First-principles data

Crystal, Space group, Method, Remark, Result
W7Mo24Fe, Fm-3m, r2SCAN, -, largest atomic moment 3.02 μB; magnetisation 0.07 T; size of the spin polarisation at Fermi level 12 %; lead of parallel spins over the best other order 21 meV per magnetic atom
cubic CrZr31N32, Pm-3m, PBEsol, the magnetic order is undecided, largest atomic moment 1.97 μB; magnetisation 0.03 T; size of the spin polarisation at Fermi level 4 %; lead of parallel spins over the best other order -4 meV per magnetic atom
triclinic Cd8Zn3ReTe12, P1, r2SCAN+rVV10, -, largest atomic moment 0.51 μB; magnetisation 0.00 T; lead of parallel spins over the best other order -2 meV per magnetic atom
ZnNiGe2O6, C2/c, r2SCAN+U, -, largest atomic moment 1.71 μB; magnetisation 0.00 T; lead of parallel spins over the best other order -2 meV per magnetic atom
orthorhombic Mn16O31N, Fmm2, r2SCAN+U, -, largest atomic moment 2.56 μB; magnetisation 0.13 T; lead of parallel spins over the best other order -28 meV per magnetic atom
hexagonal Zr6FeTe2, P-62m, r2SCAN, -, largest atomic moment 1.83 μB; magnetisation 0.08 T; size of the spin polarisation at Fermi level 1 %
Er5Rh2O12, C2/m, r2SCAN, 4f moments left out; the magnetic order is undecided, largest atomic moment 0.70 μB; magnetisation 0.15 T; size of the spin polarisation at Fermi level 100 %; lead of parallel spins over the best other order 0.0 meV per magnetic atom
cubic Gd3ScO6, Ia-3, r2SCAN, -, largest atomic moment 6.85 μB; magnetisation 0.00 T; lead of parallel spins over the best other order -5 meV per magnetic atom
monoclinic Sr6Ca2Co5Fe3O24, P2, r2SCAN, -, largest atomic moment 2.92 μB; magnetisation 0.66 T; size of the spin polarisation at Fermi level 17 %; lead of parallel spins over the best other order 10 meV per magnetic atom
USi3, Pm-3m, r2SCAN, -, largest atomic moment 1.07 μB; magnetisation 0.00 T; size of the spin polarisation at Fermi level 0.00 %; lead of parallel spins over the best other order -34 meV per magnetic atom
monoclinic Bi7Ge8NbTe20, Cm, r2SCAN+rVV10, the magnetic order is undecided, largest atomic moment 1.36 μB; magnetisation 0.02 T; lead of parallel spins over the best other order 1 meV per magnetic atom
triclinic Sr7Mn4FeSb4O24, P1, HSE06, the magnetic order is undecided, largest atomic moment 3.41 μB; magnetisation 0.28 T; lead of parallel spins over the best other order 0.0 meV per magnetic atom